formula; space group; theory; result
Sc4AuCSb; Cmcm; DFT-r2SCAN; "per-atom electron population of the occupied Sb(5s) states 1.6; occupied Sb 5s band center relative to the Fermi level -9.93 eV; per-atom electron population of the occupied Sb(5p) states 4.1; occupied Sb 5p band center relative to the Fermi level -3.07 eV"
rhombohedral ordered SnSe0.5S0.5; No. 166; DFT-HSE06; calculated energy gap including spin-orbit interaction 0.18 eV
monoclinic Cs2CeCl4F2; No. 12; r2SCAN+rVV10; "per-atom electron population of the occupied Cl(3p) states 5.5; VBM-referenced center of mass of the occupied Cl 3p partial DOS -0.71 eV; per-atom electron population of the occupied F(2p) states 5.4; VBM-referenced center of mass of the occupied F 2p partial DOS -2.64 eV"
tetragonal K2SiH5F; No. 107; DFT-HSE06; calculated E_g 3.9 eV
orthorhombic Cu3GeO4; No. 31; DFT-r2SCAN; atomic volume 12 Å^3/atom
Li2HfAl9; P4/mmm; DFT-r2SCAN; "principal component of the electric field gradient at the lithium site 0.04 ×10²¹ V/m²; principal component of the electric field gradient at the hafnium site -8.58 ×10²¹ V/m²; Hf-site field-gradient asymmetry parameter 0.00; magnitude of C_Q(Hf) 699 MHz; highest NQR transition frequency for Hf 150 MHz"
triclinic Np2O5Cl4; No. 2; r2SCAN+rVV10; "average Bader volume per Np atom 14.8 Å^3; average Bader volume per O atom 16.5 Å^3; average Bader volume per Cl atom 30.7 Å^3"
Sr2Pt3Ga4Al; P-4m2; DFT-r2SCAN; "principal component of the electric field gradient at the strontium site 3.19 ×10²¹ V/m²; Sr-site field-gradient asymmetry parameter 0.24; magnitude of C_Q(Sr) 23.5 MHz; highest NQR transition frequency for Sr 3.91 MHz; principal component of the electric field gradient at the aluminum site -1.22 ×10²¹ V/m²; Al-site field-gradient asymmetry parameter 0.00"